hybrid DFT (HSE06) gives the F_O-Cl_O associate in alpha-Al2O3 (No. 167) (charge -1, spin 1/2, about C1 symmetry, nucleus: Al with 5 O at 1.83 to 2.14 Å, 2.48 Å from the atom with the most spin) (remark: this charge is never the stable one; the isotropic part lacks core polarization) an isotropic component of the aluminum-27 hyperfine interaction of 412 MHz and a ²⁷Al anisotropic hyperfine constant b (A∥ = a + 2b) of 16.8 MHz.